* (110)-oriented CsCl-type PdAl surface, 10.9-Å-thick slab: r2SCAN meta-GGA density of states within about 0.2 eV of the Fermi level 0.345 states/eV per atom